Q: What does PET-MAD-S 1.6 (machine-learned potential) give for SrTiZn₆Ge₃ (P-6, No. 174)?
A: The lowest optical-branch frequency at the BZ center (negative for an imaginary mode) is 46.31 cm^-1.